Computed values

* monoclinic HfO2, tin-hydrogen pair (Sn_{Hf}–H_{i}), spin state with total moment 0 μB for defect charge +1 and 1 μB for defect charge 0: HISS (remark: one charge is never the lowest (negative U); such values missed their lab check) Franck–Condon relaxation energy in charge state +1 after a vertical transition from charge state 0 1.54 eV, Huang–Rhys factor for lattice relaxation after the charge-state change 0 → +1, evaluated in charge state +1 28, effective phonon energy ħΩ in charge state +1, along the +1/0 configuration coordinate 51 meV, Franck–Condon relaxation energy in charge state 0 after a vertical transition from charge state +1 1.29 eV, Huang–Rhys factor for lattice relaxation after the charge-state change +1 → 0, evaluated in charge state 0 27, effective phonon energy ħΩ in charge state 0, along the +1/0 configuration coordinate 43 meV